Simulation summary

r2SCAN+D3(BJ)-ATM gives a neutral Si vacancy in Ca3SiO5 (P63mc) (36-atom cell, from the pure elements) an E_form of 14.73 eV. DFT-PBEsol gives a neutral Se interstitial in Sn3Ge3Se5Te (P3m1) (36-atom cell, from the pure elements) an E_form of 1.55 eV. DFT-HSE06 predicts that neutral Mo on the W site (Mo_W) (next to 8 W) in tetragonal TaW₅Mo₂ (I4/mmm, No. 139) (vs. pure elements, 32 atoms/cell) (remark: doubtful: it includes the strain energy of another functional's geometry) has an E_form of 0.01 eV. DFT-r2SCAN gives a neutral N vacancy (V_N) in tetragonal ZrWN (P4/nmm, No. 129) (vs. pure elements, 24 atoms/cell) an E_form of 0.06 eV.